{"formula": "zb-AlN:Ca,Si with Ca on 12.5% and Si on 12.5% of cation sites", "case": "0 GPa, Al₃₆Ca₆Si₆N₄₈ quasirandom supercell, single configuration", "xc": "PBEsol", "remark": "not checked against measurements", "energy difference from the wurtzite phase, E − E_wurtzite [meV per formula unit]": 25.9}
{"formula": "zb-GaN:Ca,Hf with Ca on 4.17% and Hf on 4.17% of cation sites", "case": "0 GPa, Ga₄₄Ca₂Hf₂N₄₈ quasirandom supercell, single configuration", "xc": "r²SCAN", "remark": "not checked against measurements", "energy difference from the wurtzite phase, E − E_wurtzite [meV per formula unit]": 34.4}
{"formula": "rock-salt Al₀.₆₇Sc₀.₃₃N co-doped with 4.17 at.% Ca and 4.17 at.% Si (cation basis)", "case": "0 GPa, Al₂₈Sc₁₆Si₂Ca₂N₄₈ quasirandom supercell, single configuration", "xc": "r²SCAN", "remark": "the same calculation in r2SCAN+rVV10 missed its lab check", "energy difference from the wurtzite phase, E − E_wurtzite [meV per formula unit]": 182.4}
{"formula": "(Mg, O)-codoped Al₀.₇₅Sc₀.₂₅N in the layered hexagonal structure (buckling fixed at zero, 2.08% cation and 2.08% anion substitution, respectively)", "case": "0 GPa, Al₃₅Sc₁₂MgN₄₇O quasirandom supercell, single configuration", "xc": "r²SCAN", "remark": "not checked against measurements", "energy difference from the wurtzite phase, E − E_wurtzite [meV per formula unit]": 122.5}
{"formula": "zinc blende AlN with Nd on 8.33% of the cation sites", "case": "stress-free, one quasi-random Al44Nd4N48 cell", "xc": "HSE06 on r2SCAN+rVV10 geometries", "remark": "not checked against measurements", "energy difference from the wurtzite phase, E − E_wurtzite [meV per formula unit]": 55.0}
{"formula": "rock-salt AlN co-doped with 4.17 at.% Ca and 2.08 at.% Ta (cation basis)", "case": "0 GPa, Al₄₅Ca₂TaN₄₈ quasirandom supercell, single configuration", "xc": "r2SCAN+rVV10", "remark": "this method missed its lab check", "energy difference from the wurtzite phase, E − E_wurtzite [meV per formula unit]": 295.5}
{"formula": "layered hexagonal (held flat) GaN with Ge on 12.5% of the cation sites and compensating vacancies on 4.17% of the cation sites", "case": "stress-free, one quasi-random Ga40Ge6N48 cell", "xc": "PBEsol", "remark": "not checked against measurements", "energy difference from the wurtzite phase, E − E_wurtzite [meV per formula unit]": 401.5}
{"formula": "rock-salt AlN co-doped with 33.3 at.% Ca and 16.7 at.% V (cation basis)", "case": "0 GPa, Al₂₄Ca₁₆V₈N₄₈ quasirandom supercell, single configuration", "xc": "LDA", "remark": "the same calculation in r2SCAN+rVV10 missed its lab check", "energy difference from the wurtzite phase, E − E_wurtzite [meV per formula unit]": 34.9}
{"formula": "rock-salt AlN co-doped with 12.5 at.% Zn and 12.5 at.% Ti (cation basis)", "case": "0 GPa, Al₃₆Zn₆Ti₆N₄₈ quasirandom supercell, single configuration", "xc": "LDA", "remark": "the same calculation in r2SCAN+rVV10 missed its lab check", "energy difference from the wurtzite phase, E − E_wurtzite [meV per formula unit]": 152.7}
{"formula": "Sr/Sn co-substituted GaN in the layered hexagonal phase, kept flat, with cation-site fractions of 8.33% and 8.33%, respectively", "case": "0 GPa, Ga₄₀Sr₄Sn₄N₄₈ quasirandom supercell, single configuration", "xc": "r²SCAN", "remark": "not checked against measurements", "energy difference from the wurtzite phase, E − E_wurtzite [meV per formula unit]": 429.1}
{"formula": "Sc-doped zinc-blende AlN (37.5% of cations replaced)", "case": "0 GPa, Al₃₀Sc₁₈N₄₈ quasirandom supercell, single configuration", "xc": "HSE06 on r2SCAN+rVV10 geometries", "remark": "not checked against measurements", "energy difference from the wurtzite phase, E − E_wurtzite [meV per formula unit]": 111.3}
{"formula": "zinc blende AlN with Ca on 12.5% of the cation sites and Hf on 12.5% of the cation sites", "case": "stress-free, one quasi-random Al36Ca6Hf6N48 cell", "xc": "r2SCAN+rVV10", "remark": "not checked against measurements", "energy difference from the wurtzite phase, E − E_wurtzite [meV per formula unit]": 74.8}
{"formula": "Cd-doped zinc-blende ZnO (25% of cations replaced)", "case": "0 GPa, Zn₃₆Cd₁₂O₄₈ quasirandom supercell, single configuration", "xc": "r2SCAN+rVV10", "remark": "not checked against measurements", "energy difference from the wurtzite phase, E − E_wurtzite [meV per formula unit]": 22.2}
{"formula": "Lu-doped zinc-blende GaN (33.3% of cations replaced)", "case": "0 GPa, Ga₃₂Lu₁₆N₄₈ quasirandom supercell, single configuration", "xc": "r²SCAN", "remark": "not checked against measurements", "energy difference from the wurtzite phase, E − E_wurtzite [meV per formula unit]": 62.0}
{"formula": "B/Lu co-substituted AlN in the layered hexagonal phase, kept flat, with cation-site fractions of 8.33% and 8.33%, respectively", "case": "0 GPa, Al₄₀B₄Lu₄N₄₈ quasirandom supercell, single configuration", "xc": "r²SCAN", "remark": "not checked against measurements", "energy difference from the wurtzite phase, E − E_wurtzite [meV per formula unit]": 269.0}
{"formula": "Mg/Ti co-substituted GaN in the layered hexagonal phase, kept flat, with cation-site fractions of 4.17% and 4.17%, respectively", "case": "0 GPa, Ga₄₄Mg₂Ti₂N₄₈ quasirandom supercell, single configuration", "xc": "LDA", "remark": "not checked against measurements", "energy difference from the wurtzite phase, E − E_wurtzite [meV per formula unit]": 417.3}
{"formula": "indium-doped, cation-deficient ZnO, hexagonal BN-like polymorph with planarity enforced, 4.17% dopant and 2.08% compensating vacancies on cation sites", "case": "0 GPa, Zn₄₅In₂O₄₈ quasirandom supercell, single configuration", "xc": "r²SCAN", "remark": "not checked against measurements", "energy difference from the wurtzite phase, E − E_wurtzite [meV per formula unit]": 93.5}
{"formula": "zb-AlN:Ca,Ge with Ca on 12.5% and Ge on 12.5% of cation sites", "case": "0 GPa, Al₃₆Ca₆Ge₆N₄₈ quasirandom supercell, single configuration", "xc": "HSE06 on r2SCAN+rVV10 geometries", "remark": "not checked against measurements", "energy difference from the wurtzite phase, E − E_wurtzite [meV per formula unit]": 34.7}
{"formula": "rock-salt AlN doped with 16.7 at.% Sc (cation basis)", "case": "0 GPa, Al₄₀Sc₈N₄₈ quasirandom supercell, single configuration", "xc": "PBEsol", "remark": "the same calculation in r2SCAN+rVV10 missed its lab check", "energy difference from the wurtzite phase, E − E_wurtzite [meV per formula unit]": 118.4}
{"formula": "rock salt AlN with Mg on 12.5% of the cation sites and Zr on 12.5% of the cation sites", "case": "stress-free, one quasi-random Al36Mg6Zr6N48 cell", "xc": "PBEsol", "remark": "the same calculation in r2SCAN+rVV10 missed its lab check", "energy difference from the wurtzite phase, E − E_wurtzite [meV per formula unit]": 89.5}
{"formula": "NaCl-type GaN with magnesium substituting for 6.25% of the cations and charge-balancing vacancies at 2.08% of the nitrogen positions", "case": "0 GPa, Ga₄₅Mg₃N₄₇ quasirandom supercell, single configuration", "xc": "r2SCAN+rVV10", "remark": "this method missed its lab check", "energy difference from the wurtzite phase, E − E_wurtzite [meV per formula unit]": 734.4}
{"formula": "layered hexagonal phase of Ga₀.₇₅Sc₀.₂₅N with an indium cation fraction of 12.5%, constrained to stay flat", "case": "0 GPa, Ga₃₀Sc₁₂In₆N₄₈ quasirandom supercell, single configuration", "xc": "HSE06 on r2SCAN+rVV10 geometries", "remark": "not checked against measurements", "energy difference from the wurtzite phase, E − E_wurtzite [meV per formula unit]": 258.8}
{"formula": "layered hexagonal phase of AlN with a scandium cation fraction of 20.8%, constrained to stay flat", "case": "0 GPa, Al₃₈Sc₁₀N₄₈ quasirandom supercell, single configuration", "xc": "r2SCAN+rVV10", "remark": "not checked against measurements", "energy difference from the wurtzite phase, E − E_wurtzite [meV per formula unit]": 134.3}
{"formula": "zinc-blende-type Al₀.₆₇Sc₀.₃₃N alloyed with Si, with cation-site fractions of 6.25% Si and 2.08% compensating vacancies", "case": "0 GPa, Al₂₈Sc₁₆Si₃N₄₈ quasirandom supercell, single configuration", "xc": "LDA", "remark": "not checked against measurements", "energy difference from the wurtzite phase, E − E_wurtzite [meV per formula unit]": 100.5}